Simulation summary

Crystal; Space group; System; Theory; Remark; Result
wurtzite Al0.67Sc0.33N(0001) thin-film capacitor with its top and bottom Pt(111) electrodes shorted together; -; 8 cation planes thick, ordered alloy with zigzag chains of the rarer cation, fcc Pt strained to fit the film, single domain, with 1/3 O added for each outermost cation at its top interface, polarized away from the top interface; r2SCAN+rVV10; "not checked against measurements; an interface reacted"; E⊥ in the film (normal to the film plane, negative if opposing P) 4.1 MV/cm
O_i in a-In-Ga-O (In:Ga = 1:5); -; mean over sites; HSE; "a learned potential made the glass; not checked against measurements; a lower hop is often missed"; lowest single-hop barrier (charge -2, the spare oxide ion moves on) 0.89 eV
CH3CHI adsorbed on Ru(0001) precovered with 0.6 cymene per nm²; -; 1.59 nm² cell, cymene: p-cymene; optB88-vdW//rev-vdW-DF2; "the same calculation in rev-vdW-DF2 missed its lab check on clean surfaces; the clean surface's cell may differ in width"; coverage-induced change in adsorption energy from the clean surface (positive if weaker) -0.06 eV
silylated SiO2 (α-cristobalite, (101) face) with 2.4 –OSi(CH₃)₃ and 2.4 residual OH per nm²; -; "N atom (in a molecule with no bond to the surface; bonded to 2 C and W; one of 2 alike) of intact adsorbed W(NtBu)2(NMe2)2, coverage 0.61 per nm²"; r2SCAN ΔSCF on r2SCAN+rVV10 geometries; "its lab check passed, but had no case like this; one of several forms of this termination"; binding energy Eb of the nitrogen 1s level with respect to the vacuum level of the surface without adsorbates (calibrated to one measured line) 402.47 eV
amorphous In-Zn oxide (In:Zn = 1:2); -; "O atom (bonded to 1 In and 3 Zn; 3.34 Å from the defect) at an O vacancy (charge 0; the missing O was bonded to 1 In and 3 Zn; nearest metals Zn at 1.5 Å, Zn at 1.7 Å, Zn at 1.8 Å, In at 2.8 Å and In at 2.9 Å)"; r²SCAN; "such values missed their lab check; a learned potential made the glass"; "¹⁷O quadrupolar coupling constant C_Q -2.14 MHz; electric-field-gradient (EFG) asymmetry η 0.48"
ordered Mg0.125Zn0.875Se; F-43m, cubic; Hf on the Zn site (HfZn), an ordered alloy, on the 4b site with 4 Se neighbours at a mean 2.47 Å, in the growth that favours it most, with chemical potentials relative to the elements of -1.25 eV for Hf and 0 eV for Zn; r2SCAN with HSE06 band edges + a polaron self-interaction correction; "a lower state may be missing; not checked against measurements"; formation energy in the +1 charge state with the Fermi level at the valence band maximum 0.39 eV
ZnO (P63mc) with Bi on 2.78% of the Zn sites (1.2×10²¹ cm⁻³); -; periodic array of neutral dopants, at the undoped r2SCAN lattice, no spin-orbit coupling; HSE06 on r2SCAN geometries; not checked against measurements; calculated intrinsic band gap of the host material 2.514 eV
GaN; -; Pt on the Ga site (PtGa), charge -1, 2 unpaired electrons, no free-carrier scattering, 1e20 defects/cm³, averaged over directions; PBEsol (partly with r2SCAN force constants) + T-matrix and Boltzmann transport; "the same calculation in r2SCAN missed its lab check on dopants that give free carriers; the defect's scattering is probably a little low; leaves out scattering by the defect's spin or reorientation"; lattice thermal conductivity at room temperature with defect scattering from force-constant changes only 72.7 W/(m K)
F occupying the oxygen site in a-InGaZnO4; -; at an O site originally bonded to Zn at 1.96 Å, In at 2.03 Å, In at 2.08 Å, Fermi level at the conduction band minimum, against ½F2 and ½O2; DD-PBE0; "a learned potential made the glass; not checked against measurements; one site in one model"; defect formation energy E^f[X^q] for q = +1 -0.53 eV
TaN; P-6m2, hexagonal; WC-type structure, in compression along [0001], other stresses relaxed; r²SCAN; past the first instability in r2SCAN; minimum Christoffel stiffness over all directions and polarizations (20% strain in compression) 19.1 GPa
P-substituted In2O3 (Ia-3, 3.12% of In atoms replaced, dopant density 9.5×10²⁰ cm⁻³); -; periodic array of neutral dopants, site beside 6 O, at the undoped r2SCAN lattice, site symmetry 2, no spin-orbit coupling; TASK on r2SCAN geometries; not checked against measurements; "change in energy with doping of the lowest level arising from valence band edge splitting -0.349 eV; spectral weight carried by the lowest component of the split valence band maximum 10 %; doping-induced shift of the second-lowest sublevel of the split valence band edge -0.078 eV; Bloch spectral weight of the second level of the split VBM in order of increasing energy 43 %; ΔE on doping of the third-lowest level into which the VB edge splits -0.014 eV; spectral weight of level 3 (third-lowest in energy) of the split valence band edge 23 %"
single GeTe sheet adopting the SnS crystal structure; -; relaxed from a polar start; r2SCAN+rVV10; not checked against measurements; "shortest Ge-Te bond distance (Ge coordination number 5) 2.71 Å; longest Ge-Te distance for 5-coordinate Ge 3.31 Å"
amorphous In-Zn oxide (In:Zn = 2:1); -; "O atom (bonded to 2 In and 1 Zn; to 3 In and 1 Zn without the defect; 3.93 Å from the defect) at interstitial H (charge -1; as a hydroxyl; nearest metals In at 2.4 Å, In at 2.6 Å, Zn at 2.7 Å, Zn at 2.7 Å and In at 2.8 Å)"; LAK on r2SCAN geometries; "such values missed their lab check; a learned potential made the glass; it may ionize in a larger cell; metals trap two of the electrons, and in HSE06 such forms are almost never as stable as charge +1; the sign means little, as η is near 1"; ¹⁷O quadrupolar coupling constant C_Q -1.03 MHz
amorphous indium-gallium oxide (1:1 In:Ga); -; O atom (bonded to 3 Ga at 1.86 to 1.96 Å), defect-free, quenched sample 6; LAK on r2SCAN geometries; "such values missed their lab check; a learned potential made the glass"; ¹⁷O quadrupolar coupling constant C_Q 3.74 MHz
F⁻-mediated splitting of SiF3-OSiH3 (SiO2 model cluster) at its Si–O bond under aqueous conditions; -; 2 further explicit waters, etchant at 1 mol/L, associative path; ωB97M-V/SMD//B3LYP-D4; "this method missed its lab check; no saddle was found, so a constrained structure stands in for it"; ΔG‡(TS1) vs. separated reactants (Si–F formation, 25 °C) 24.2 kJ/mol
SiH3SiH2 adsorbed on Ir(211) with an Si precoverage of 3.7 nm⁻²; -; 1.09 nm² cell; optB88-vdW//rev-vdW-DF2; "the same calculation in rev-vdW-DF2 missed its lab check on clean surfaces; a pose with a barely broken bond is lower; an adsorbed state may be short-lived"; ΔEf [SiH4(g)/H2(g) reference] -0.79 eV
clean Si(111)-2×2 with adatoms; -; "reaction SiH2I2(g) → SiH2I* + I* (dissociative adsorption; SiH2I goes to the Si rest atom and I to the Si adatom) at an adatom and the nearest rest atom (bare Si and bare Si), 1.54 nm² cell"; transition-state theory on rev-vdW-DF2//r2SCAN+rVV10; r2SCAN+rVV10 missed its lab check on barriers; "log10 of the rate constant in s⁻¹ from the adsorbed state at 800 °C 10.9; log10 of the rate constant in s⁻¹ from the adsorbed state at 1000 °C 11.1"
bilayer of HfSSe (S-Hf-Se from the bottom) in AbC BcA stacking; -; sites lettered from the bottom, anions in capitals; optB86b-vdW; "not checked against measurements; sensitive to the choice of valence shells"; "relative energy with respect to AbC AbC stacking 26.41 meV per unit cell; interlayer distance between facing atomic planes 3.147 Å"
Al2La; Fd-3m, cubic; randomly located aluminum vacancy defects (V_Al), 5.9 per 100 lattice sites, or 9% of the Al sites; r2SCAN on PBEsol geometries; -; density of states at the Fermi level 0.51 states/(eV atom)
Ge(110):Cl; -; reaction SiH3(g) + Cl* → SiH3Cl(g) (abstraction by a radical) at a surface Ge atom, 1.36 nm² cell; r2SCAN+rVV10; "not checked against measurements; includes the strain of a crowded layer"; "ΔE_rxn from the separated reactants to the separated products -1.53 eV; energy of reaction from isolated reactants to adsorbed products, before any product desorbs -1.89 eV; E_des (product) 0.36 eV"
the reaction IrCl(CO)3* → IrCl(CO)2* + CO* on Si-terminated IrSi(011) (axes b < a < c) precovered with 3.8 N(CH3)2 per nm²; -; 1.57 nm² cell; rev-vdW-DF2; the saddle has no imaginary mode on a rigid slab; "Ir-C bond length in the transition state (breaking bond) 2.47 Å; net atomic Bader charges summed over the adsorbate in the transition state -1.53 e; ZPE correction to the forward barrier 0.00 eV"
4H-SiC; -; F on the C site adjacent to Ge on the Si site (FC–GeSi), 4H polytype, charge -1, C1 symmetry, atom: the defect's F, with 1 Si as neighbours; RPBE at r2SCAN's lattice; -; Einstein wavenumber ν̃_E in the stiffest direction with the remaining atoms held fixed 539 cm⁻¹
Ga dangling bond back-bonded to three N atoms near the interface of SiO2 on the polar faces of GaN; -; 0.7 Å into the GaN from interface 1, the Ga face, (0001), of GaN against SiO2, total charge 0, reaction: Ga• + H2 → Ga-H + H; r2SCAN+rVV10; "one path at one site in one model; not checked against measurements"; E(separated products) − E(separated reactants) 1.25 eV
amorphous In-Ga-Zn-O (In:Ga:Zn = 1:3:6); -; "Ga atom (neighbours O at 1.80, 1.86 and 1.92 Å; H at 1.62 Å; nearest metal Zn at 2.89 Å; 1.6 Å from the defect) at an O vacancy holding two H (charge +2; as one H on metal and a hydroxyl; the missing O was bonded to 1 Ga and 3 Zn; nearest metals Ga at 1.6 Å, Zn at 2.1 Å, Zn at 2.1 Å, Zn at 2.6 Å and In at 3.4 Å)"; HSE06 ΔSCF on r2SCAN geometries; "not checked against measurements; a learned potential made the glass; without the cell's charged background, about 0.2 eV higher per unit of positive charge"; EB(Ga 2p) − ⟨EB(Ga 2p, defect-free film)⟩ 0.61 eV